Calculations on CdPbOCl2 in P21/c with HSE06 yield a formation energy of -1.23 eV/atom.
Calculations on TaO2 in I41/a with LDA (remark: doubtful: it includes the strain energy of another functional's geometry) yield a formation energy of -3.01 eV/atom.
With PBEsol, we obtain for Sr4Ba5 in I4/mmm a formation energy of 0.00 eV/atom.
Calculations on CaNi4Sb2 in I4/mcm with SevenNet-l3i5 (machine-learned potential) yield a formation energy of -0.41 eV/atom.
Calculations on InRuZr6Si in P-6 with r2SCAN yield a formation energy of -0.50 eV/atom.
With rVV10, we obtain for an atomically thin sheet of ordered ScSbSe1.5Te1.5 in Cm (1-layer-thick film) a formation energy of -0.65 eV/atom.
With BEEF-vdW, we obtain for Sn2Ni3CuSb in Cm (remark: doubtful: it includes the strain energy of another functional's geometry) a formation energy of -0.09 eV/atom.
With r2SCAN, we obtain for ZrLi2Na2SO3 in Cm a formation energy of -2.30 eV/atom.
Calculations on Mg9Si5 in P63/m with SevenNet-l3i5 (machine-learned potential) yield a formation energy of -0.03 eV/atom.
With LDA, we obtain for PtMnS4 in P2/m (remark: doubtful: it includes the strain energy of another functional's geometry) a formation energy of -0.50 eV/atom.
With r2SCAN, we obtain for Zn5Ir6Ge in Cmmm a formation energy of -0.25 eV/atom.
Calculations on Li2RbF3 in Immm with r2SCAN yield a formation energy of -3.06 eV/atom.
With mBEEF, we obtain for SrZnGa in P63/mmc (remark: doubtful: it includes the strain energy of another functional's geometry) a formation energy of -0.38 eV/atom.
With PET-MAD-S 1.6 (machine-learned potential), we obtain for ordered Sn0.2Si0.8 in Imm2 a formation energy of 0.10 eV/atom.
With AM05, we obtain for TiTaSi in P4/mbm a formation energy of -0.73 eV/atom.
With HSE06, we obtain for Pb3ZnZr5 in P63/mcm (remark: doubtful: it includes the strain energy of another functional's geometry) a formation energy of -0.44 eV/atom.
With PBEsol, we obtain for CaNaP in F-43m a formation energy of -0.82 eV/atom.
Calculations on Cu12Al3Ti in Fmm2 with SOGGA (remark: doubtful: it includes the strain energy of another functional's geometry) yield a formation energy of -0.17 eV/atom.
With PBEsol, we obtain for In2Rb2PoTe in P-1 a formation energy of -0.58 eV/atom.
With HSE06, we obtain for Sn2GeSi in Ama2 (remark: doubtful: it includes the strain energy of another functional's geometry) a formation energy of 0.15 eV/atom.
Calculations on ordered Sr2PtCd3Al0.5Ga3.5 in I-42m with PBEsol yield a formation energy of -0.39 eV/atom.
Calculations on ordered HgS0.5Se0.5 in I-42d with r2SCAN (remark: doubtful: it includes the strain energy of another functional's geometry) yield a formation energy of -0.26 eV/atom.
Calculations on AgScSrTe3 in P21/m with PBEsol yield a formation energy of -1.13 eV/atom.
Calculations on ordered Ga0.4Al0.6P in Cm with PET-OMat-S (machine-learned potential) yield a formation energy of -0.55 eV/atom.